Simulation summary

LDA gives tetragonal AgAlS2 [P4_2/m, #84] a calculated band gap of 2.96 eV. Experiment gives AgAlS2 (chalcopyrite, I-42d) a band gap of 3.13 eV.
r2SCAN gives orthorhombic CsNaBi3 [Fmmm, #69] a calculated band gap of 0.00 eV.
TPSS predicts that monoclinic Sc4AsTe4 [C2/m, #12] has a calculated band gap of 0.00 eV.
r2SCAN predicts that monoclinic PtCo2CuRuAl5 [Cm, #8] (+3% uniaxial strain along [010], other dimensions held) has a calculated band gap of 0.00 eV.
optB86b-vdW gives orthorhombic CaCu2O3 [Pmmn, #59] (+0.5% biaxial strain in the (001) plane) a calculated band gap of 0.00 eV.
LDA predicts that cubic Ir3Cd7 [Im-3m, #229] (-1.5% biaxial strain in the (111) plane) has a calculated band gap of 0.00 eV.
WC predicts that tetragonal Ta2Ga [I4/mmm, #139] (on the lattice of Ta2Cd) has a calculated band gap of 0.00 eV.
r²SCAN+SOC gives ZrRhPdAg [Pmmm] (on the lattice of ZrRhPdCu) a calculated band gap of 0.00 eV.
v2-sregTM predicts that tetragonal V2MoNi [P4/mmm, #123] (at 3 GPa) has a calculated band gap of 0.00 eV.
r2SCAN predicts that tetragonal Sr3Mg4La [P4/mmm, #123] (on the lattice of Ba3Mg4La) has a calculated band gap of 0.00 eV.
SCAN predicts that monoclinic HfTi3Se8 [C2/m, #12] has a calculated band gap of 0.00 eV.
r2SCAN predicts that Ti3WCu2 [P4/mmm] has a calculated band gap of 0.00 eV.
DSH gives cubic Fr2NiF6 [Fm-3m, #225] a calculated band gap of 8.10 eV.
HISS predicts that monoclinic Ni3Zn2PtCu9 [Cm, #8] has a calculated band gap of 0.00 eV.
HSE06 gives rhombohedral Cd5SSeTe3 [R3m, #160] (+3% biaxial strain in the (0001) plane) a calculated band gap of 1.09 eV.
r²SCAN+SOC gives tetragonal Nb4Pt5Pd [P4/mmm, #123] a calculated band gap of 0.00 eV.
r²SCAN0 predicts that Ge2ZnO3 [P21/m] has a calculated band gap of 2.43 eV.
PBEsol+DMFT gives HfTi2PdNi3As4 [Pm] a calculated band gap of 0.00 eV.
HSE06 predicts that monoclinic NaLiMgZrSe4 [P2/m, #10] (-1.5% uniaxial strain along [100], other dimensions held) has a calculated band gap of 1.26 eV.
HSE12s gives orthorhombic Ni5Al6 [Immm, #71] a calculated band gap of 0.00 eV.
HSE06+D3(BJ) gives trigonal TaW3S5Te3 [P3m1, #156] (-2.25% biaxial strain in the (0001) plane) a calculated band gap of 0.00 eV.
HSE06 predicts that triclinic MnC18N5H16O4 [P-1, #2] has a calculated band gap of 2.77 eV.
MS-B86bl gives hexagonal Hf3Co2Ni3 [P-62m, #189] a calculated band gap of 0.00 eV.
revPBE0 predicts that trigonal LaNiO6Br [P312, #149] (spins 120° spiral) has a calculated band gap of 2.88 eV.